Crystal	Space group	Method	Result
Mo3 Si4	I4/mmm	r2SCAN	fraction of incident solar radiation absorbed by a flat surface 49 %; plasmonic quality factor −ε1/ε2 at 633 nm 0.00; R(633 nm) 50 %; reflectivity difference ΔR between polarisations at λ = 633 nm 11 points; ratio of the second-largest to the largest principal plasma energy 1
RbAsS2	Cc	HSE06	calculated band gap 2.76 eV
Au1 Ho1 Pb1	F-43m	r2SCAN	density 12.25 g/cc; energy above the convex hull of competing phases -84 meV/atom; total density of states (TDOS) at EF 0.04 per eV per atom
LiMg2Ag	Fm-3m	r2SCAN	total magnetic moment per atom 0.00 μB/atom